First-principles data

Calculations on V3MoGe8 (Immm) with mBEEF (remark: doubtful: it includes the strain energy of another functional's geometry) yield a formation energy per atom of -0.18 eV/atom.

With PBEsol, we obtain for CdZnGeO4 (Cm) a formation energy per atom of -1.42 eV/atom.

With r2SCAN, we obtain for CrMnNi4 (Amm2) (remark: doubtful: it includes the strain energy of another functional's geometry) a formation energy per atom of 0.10 eV/atom.

With SCAN+rVV10, we obtain for Ta₄SeS₇ (R3m) a formation energy per atom of -1.12 eV/atom.

With rMS-RPBEl, we obtain for Sc₃AgAu₂Al₃ (P31c) (remark: doubtful: it includes the strain energy of another functional's geometry) a formation energy per atom of -0.72 eV/atom.

Calculations on Ca₃Sn₅ (Cmcm) with r2SCAN yield a formation energy per atom of -0.55 eV/atom.

With r2SCAN, we obtain for TiCu₂F₈ (P3̄m1) a formation energy per atom of -2.54 eV/atom.

With MACE-MPA-0 (machine-learned potential), we obtain for MgSn₂ (C2/m) (remark: doubtful: it relaxed to a cell whose proportions differ from the given one's by over 8%) a formation energy per atom of -0.04 eV/atom.

With LDA, we obtain for Sc₃Ti₅N₈ (R3̄m) (remark: doubtful: it includes the strain energy of another functional's geometry) a formation energy per atom of -2.31 eV/atom.

Calculations on Hf₄Ti₄C₅ (R3m) with AM05 (remark: doubtful: it includes the strain energy of another functional's geometry) yield a formation energy per atom of -0.77 eV/atom.

With PBEsol, we obtain for Ta3NbAs4Se4 (C2) a formation energy per atom of -0.59 eV/atom.

Calculations on PdGeS (Pca2₁) with LDA (remark: doubtful: it includes the strain energy of another functional's geometry) yield a formation energy per atom of -0.63 eV/atom.

With PET-OMat-S (machine-learned potential), we obtain for Li₅Y₃ (Amm2) a formation energy per atom of 0.16 eV/atom.

Calculations on Rh₄Cu₂Ag₃ (Immm) with r²SCAN+rVV10 (remark: doubtful: it includes the strain energy of another functional's geometry) yield a formation energy per atom of 0.24 eV/atom.

With BEEF-vdW, we obtain for V₅Pt₄Ni (P4/mmm) (remark: doubtful: it includes the strain energy of another functional's geometry) a formation energy per atom of -0.41 eV/atom.

With MACE-MPA-0 (machine-learned potential), we obtain for SrCo₂Ga₅ (Immm) a formation energy per atom of -0.36 eV/atom.

Calculations on Ta6RhPt5 (Immm) with SCAN+rVV10 (remark: doubtful: it includes the strain energy of another functional's geometry) yield a formation energy per atom of -0.81 eV/atom.

With r2SCAN, we obtain for Fe₆GaGe (Fm3̄m) a formation energy per atom of -0.11 eV/atom.

Calculations on Ba₈Cu₃Au₃Zn₂ (Fmm2) with PET-OMAD-S (machine-learned potential) yield a formation energy per atom of -0.25 eV/atom.

With HSE06, we obtain for Pd₂AgAuZn (Cmcm) a formation energy per atom of -0.42 eV/atom.

Calculations on ZrHf₂Se₃S₃ (Cm) with SevenNet-0+D3(BJ) (machine-learned potential) yield a formation energy per atom of -1.51 eV/atom.

Calculations on CsLaTe2 (P63/mmc) with SevenNet-0 (machine-learned potential) yield a formation energy per atom of -1.54 eV/atom.

Calculations on Mg₂YPd₄Al (R3̄m) with PET-OMat-S (machine-learned potential) yield a formation energy per atom of -0.79 eV/atom.

Calculations on Fe₄Sb₄SeS₃ (P1) with r2SCAN yield a formation energy per atom of -0.23 eV/atom.

Calculations on PtAg₂ (P2/m) with BEEF-vdW (remark: doubtful: it includes the strain energy of another functional's geometry) yield a formation energy per atom of 0.01 eV/atom.

With LDA, we obtain for PH₄I (P4/nmm) (remark: doubtful: it includes the strain energy of another functional's geometry) a formation energy per atom of -0.27 eV/atom. In experiments on PH4I (P4/nmm), the formation enthalpy is -70 kJ/mol (298 K, relative to white phosphorus).

With r2SCAN, we obtain for Sb2Si3S9 (P63/m) a formation energy per atom of -0.49 eV/atom.

Calculations on Al₂B₄AsP₃Sb₂ (Cm) with LDA (remark: doubtful: it includes the strain energy of another functional's geometry) yield a formation energy per atom of 0.01 eV/atom.

Calculations on V₄GaGe (P4/mmm) with r2SCAN yield a formation energy per atom of -0.30 eV/atom.

Calculations on MgZn₃S₂Se₂ (Pm) with HSE06 yield a formation energy per atom of -1.05 eV/atom.

Calculations on SrIr₂SnSb (P4/nmm) with PET-OMAD-S (machine-learned potential) yield a formation energy per atom of -0.48 eV/atom.

With PBEsol, we obtain for Ca6CoNiMn2O12 (R32) (remark: not the ground state) a formation energy per atom of -2.36 eV/atom.